First-principles data

r2SCAN meta-GGA run on (1 0 0) tetragonal CaMgZn2Al surface (I-4m2, no. 119), film thickness 12.6 Å finished: WF = 3.6 eV